Within WC, YScCu2 [P4/mmm] (remark: doubtful: it includes the strain energy of another functional's geometry) is found to have a mixing enthalpy with respect to Pm-3m YCu and Pm-3m ScCu of 30.62 meV/atom.